formula	space group	case	functional	remark	result	experimental value
Mg6AuIn3	P4/mmm	-	DFT (r2SCAN)	-	elastic shear modulus 15 GPa; Young's modulus E 40 GPa	-
La24In7SbO48	P1	without spin polarization	r²SCANh	-	theoretical density 6.36 g/cm^3	-
Y3CuSn2	Pnma	(101) surface	r²SCAN+rVV10	-	surface formation energy 1.2 J m⁻²	-
LaBiO2I2	Pmma	-	DD-r²SCANH with spin-orbit coupling	-	energy by which the lowest direct gap exceeds the band gap with the DD-r2SCANH functional 0.00 eV	-
NbSe5	Cmcm	(010) surface	r²SCAN+D4	-	workfunction 4.4 eV	-
Hf3NiGe3	C2/m	(20-1) surface, no spin	DFT-PBEsol	-	workfunction 4.5 eV	-
KTaWO6	Ima2	-	DFT (r2SCAN)	-	ε_elec from r2SCAN 4.17	-
CsCl-type TiCo	-	-	OFR2	-	volume 13 Å³/atom	-
Ag2PbHgSe2S2	C2	(100) surface plane	r²SCAN+rVV10	-	workfunction 5.4 eV	-
NaCuTiS3	Pnma	-	DFT (r2SCAN)	-	volume 18 Å³/atom	-
BaCdPF	P4/nmm	carriers: holes	hybrid DFT (HSE06)	or more	maximum directional hole effective mass (HSE06, without spin–orbit coupling) 50 m_0	-
ordered Cu2Te2.5Se0.5	Pmmn	-	DFT (r2SCAN)	-	bulk modulus B0 58 GPa	-
WC-type tantalum nitride	-	-	DFT (r2SCAN)	-	formation energy -1.3 eV per atom	TaN (phase not stated): formation enthalpy -58.2 kcal/mol (298 K)
ordered In0.875Al0.125As	F-43m	(110) surface plane	HSE06, as a correction to r²SCAN+rVV10	-	HSE06 depth of the valence band maximum below the vacuum level 5.27 eV; HSE06 electron affinity of the most stable surface 4.39 eV	-
Sr2GdMoO6	P21/c	-	DFT (r2SCAN)	-	bulk modulus B0 143 GPa	-
ErPdAs	P6_3/mmc	(10-14) surface plane	RPBE	-	DFT-RPBE adsorption energy Ead of molecularly adsorbed N2 -0.20 eV	-
PrNi2P2	I4/mmm	-	DFT (r2SCAN)	4f moments left out	total magnetic moment per atom 0.0 μ_B/atom	-
KLaTe2	R-3m	(10-14) surface	HSE06, as a correction to r²SCAN+rVV10	about 0.5 eV less on a face of like energy	HSE06 depth of the valence band maximum below the vacuum level 5.11 eV; E_vac − EC (HSE06) 2.91 eV	-
Sc15NbGe32	Cm	-	DFT (r2SCAN)	-	bulk modulus B0 89 GPa	-
ScZr2Te4	C2/m	-	r²SCAN+rVV10, for its lowest face	-	E_surf 0.42 J m⁻²; WF 4.24 eV	-
Zr3Cu4Ge6	I4/mmm	-	DFT (r2SCAN)	-	volume 16 Å³/atom	-
CaHf4N6	Cmcm	-	DFT (r2SCAN)	-	formation energy -1.9 eV per atom	-
Ba7Zn8Hf(CO3)8F16	P1	-	DFT (r2SCAN)	-	bulk modulus B0 48 GPa	-
Ir3Ge4	C2/m	(310) surface	DFT (r2SCAN)	-	surface formation energy 1.4 J m⁻²	-